First-principles data

Pt4SSe4Te3 in P3m1, -0.75% biaxial strain in the (0001) plane by PBE+D3(BJ) (remark: doubtful: the average over energy may be far from the value at the Fermi level itself, and can even change the other way) → D(E) averaged from about 0.4 eV below to about 0.4 eV above EF 0.334 states/eV per atom
defect chalcopyrite mercury gallium selenide, +1.5% uniaxial strain along [001], other dimensions held by DFT-LDA → hole conductivity effective mass (directional harmonic mean) 0.202 m0
Sc2InGaO6 in R3, +1.2% uniaxial strain along [11-20] by DFT-LDA → theoretical direct band gap 3.253 eV
Sr2NbRuO6 in I4/m by DFT (PBEsol) → lattice constant a 5.574 Å, c-axis lattice parameter 7.954 Å, theoretical density 6.251 g/cm³, average nearest-neighbor distance ⟨dNN⟩ 2.110 Å
Ga2In2SSe3, freestanding sheet by GLLB-SC → theoretical Eg 2.8 eV
GaScO3 in R32, No. 155 by DFT-LDA → electron effective mass 0.42 m0
FeCaSi2O6 in C2/c, No. 15, spins alternating (001) planes by DFT (PBEsol) → largest atomic spin magnetic moment 3.330 μB
Al2NP in P3m1, -2% biaxial strain in the (0001) plane by r2SCAN meta-GGA → lattice constant a 3.394 Å, c-axis lattice parameter 5.808 Å, theoretical density 2.836 g/cm³, average nearest-neighbor distance ⟨dNN⟩ 2.010 Å, shortest N nearest-neighbour distance 1.894 Å, maximum distance from N to its first-shell neighbors 2.025 Å
AlLa3 in Pm-3m, No. 221 by SevenNet-l3i5 (machine-learned potential) → volume 31 Å^3/atom
HfCoFeSi2 in Pbcm, No. 57 by DFT (PBE) → formation energy from the elements -0.7 eV/atom
pyrophanite (manganese titanate) in R-3, No. 148, -1.5% biaxial strain in the (0001) plane by AM05 → net magnetic moment μ 0.0 μB per atom
NbWO4 in Cmmm by PET-OMAD-S (machine-learned potential) → min. optical phonon freq. at Γ (imag. as negative) 131.1 cm⁻¹